Calculated properties

1. Ti<sub>3</sub>Ga (Pmmn), (100) facet, thickness t = 6.9 Å: MS-B86bl electron work function 4.18 eV
2. Zr2MnRh (P4/mmm), (110) surface, 9.0 Å film: HISS (remark: doubtful) electron work function 4.01 eV
3. La<sub>3</sub>In<sub>2</sub>Ge (P-3m1), (10-10) facet, thickness t = 18.6 Å: AM05 electron work function 2.59 eV
4. Sc5Sb4Te (I4/m), (001) surface, 5.8 Å film: hybrid DFT (HSE06) electron work function 3.79 eV
5. SrLa<sub>2</sub>Sn<sub>2</sub> (P4/mbm), (100) facet, thickness t = 4.5 Å: HISS electron work function 2.58 eV
6. HfRhAs, (10-10)-oriented film, film thickness ~11 Å, plane indexed on the ordered lattice: DFT-PBEsol electron work function 3.74 eV
7. Ti<sub>4</sub>MoIr<sub>5</sub> (P4/mmm), (110) facet, thickness t = 4.0 Å: DFT-PBEsol electron work function 4.51 eV
8. TiNb<sub>2</sub>Mo<sub>3</sub> (P4/mmm), (110) facet, thickness t = 6.7 Å: HSE03 electron work function 4.70 eV